Calculated properties

| Compound | Symmetry | System | Theory | Remark | Energy change ΔE on forming the pair from isolated defects [eV] |
|---|---|---|---|---|---|
| Hf2Pd2Te7Cl | Cm | far pair | hybrid DFT (HSE06) | doubtful: it includes the strain energy of another functional's geometry | -0.597 |
| triclinic In5SnSe6 | P-1, triclinic | close pair | DFT (PBEsol) | doubtful | -0.069 |
| Nb8ReN9 | Cm | middle pair | hybrid DFT (HSE06) | doubtful: it includes the strain energy of another functional's geometry | 0.755 |
| monoclinic Cd4Zn4SeO7 | Cm, monoclinic | middle pair | hybrid DFT (HSE06) | doubtful: it includes the strain energy of another functional's geometry | -0.925 |
| monoclinic Nb9Bi2S16 | C2/m, monoclinic | far pair | HSE06+D3(BJ) | doubtful: it includes the strain energy of another functional's geometry | 0.385 |
| orthorhombic Ta4Cr7Mo | C2221, orthorhombic | middle pair | MS2 | doubtful: it includes the strain energy of another functional's geometry | -0.054 |
| triclinic SnBGe10 | P1, triclinic | middle pair | DFT (LDA) | doubtful: it includes the strain energy of another functional's geometry | 0.105 |
| orthorhombic Ni8CrIn7 | Cmmm, orthorhombic | middle pair | DFT (r2SCAN) | doubtful | 0.068 |